When a Zr atom (bonded to 6 O at 1.97 to 2.23 Å; 2.4 Å from the defect's centre; 3.8 Å into the orthorhombic Hf0.5Zr0.5O2 from the interface) at an O vacancy (charge +2; 5.9 Å into the orthorhombic Hf0.5Zr0.5O2 from the interface) in a stack of amorphous SiO₂ with an orthorhombic Hf₀.₅Zr₀.₅O₂(100) overlayer is calculated with r2SCAN ΔSCF on HSE06 geometries (remark: atoms' shifts narrowly missed their lab check; one small model of the interface; the alloy is an ordered stand-in), the zirconium 3d binding-energy shift relative to the mean line inside defect-free orthorhombic Hf₀.₅Zr₀.₅O₂ is 0.27 eV.